* Y12Hf15N28 (R3m): r²SCAN formation enthalpy -1.95 eV atom⁻¹
* TlHg₅K₉Te₅ (I-4), element: Hg: r²SCAN, initial state alone average Hg 4f7/2 binding energy in the initial-state approximation 99.17 eV, span of 4f7/2 core-level energies over all mercury sites without final-state effects 0.00 eV
* InSi₃₂Sb₈ (R-3m): r²SCAN formation enthalpy 0.08 eV atom⁻¹
* Ir₈K₂₄O₃₃ (Fmm2): r²SCANh formation enthalpy -1.34 eV atom⁻¹
* NbZrSr₂Rb₄O₇N (P1): a fit to the RPA's screening (on r²SCAN's bands) range-separation parameter μ 1.30 Å⁻¹
* tetragonal scheelite bismuth orthovanadate, (001) face: r²SCAN+U surface energy σ 0.43 J/m²
* AlFe₄B₄ (Immm): r²SCAN bulk modulus B_0 232 GPa
* Mg2IrSi (P63/mmc), ion: Mg, by: vacancy, directions: 1: a learned potential (on structures that it relaxed and DFT didn't) activation energy for magnesium migration by the vacancy mechanism along the most favourable path, from a machine-learned interatomic potential 0.09 eV